Simulation summary

We ran rev-vdW-DF2 on the reaction CHOH* → CH* + OH* on Ir(211) and found that its C-O distance in the transition state (breaking bond) is 2.00 Å, its magnitude of the transition state's imaginary frequency (rigid slab) is 346 cm-1, its net Bader charge on the adsorbate in the transition state is -0.42 e and its zero-point correction to the forward barrier is -0.05 eV. We ran rev-vdW-DF2 on the reaction CH3CCHC(CH2)O* → CH3CCHCCH2* + O* on Ni/Si-terminated NiSi(111) and found that its C-O distance in the transition state (breaking bond) is 2.30 Å, its magnitude of the transition state's imaginary frequency (rigid slab) is 194 cm-1, its net Bader charge on the adsorbate in the transition state is -2.43 e and its zero-point correction to the forward barrier is -0.08 eV. When the elementary step CHOH* → CH* + OH* on RhAl(110) with mixed Al/Rh termination is calculated with rev-vdW-DF2, the C-O distance in the transition state (breaking bond) is 2.01 Å, the magnitude of the transition state's imaginary frequency (rigid slab) is 247 cm-1, the net Bader charge on the adsorbate in the transition state is -0.92 e and the zero-point correction to the forward barrier is -0.09 eV. We ran rev-vdW-DF2 on the reaction cyclo[C(CH3)(O)CHCHCHCH]* → (MeCp)* + O* on Rh(211) and found that its C-O distance in the transition state (breaking bond) is 1.93 Å, its magnitude of the transition state's imaginary frequency (rigid slab) is 295 cm-1, its net Bader charge on the adsorbate in the transition state is -0.66 e and its zero-point correction to the forward barrier is -0.03 eV.